r2SCAN+rVV10 predicts that a free-standing La₂O₃ (0001) thin film of 4 cation layers (hexagonal, P-3m1) (indexed on a 3.9 × 3.9 × 6.1 Å cell, 2×2 cell, with 1 NH3 taken up on each face per 53 Å² cell) (remark: not checked against measurements) has a mean metal–ligand bond length of surface NH₃ species attached to 1 metal centre of 2.71 Å, a mean net Bader charge of NH₃ attached to 1 cation at the surface of 0.04 e, an avg. bond length of surface O (CN = 3) of 2.35 Å and an avg. Bader charge of surface O (CN = 3) of -1.38 e.